With PET-OMAD-S (machine-learned potential), we obtain for Y3Au2Zn(110) [P4/mmm] (12.6 Å film) an E_surf of 0.99 J m-2.
Calculations on Hf3ZrIn3(0001) [P63/m] (5.0 Å film) with DFT (PBEsol) yield an E_surf of 1.36 J m-2.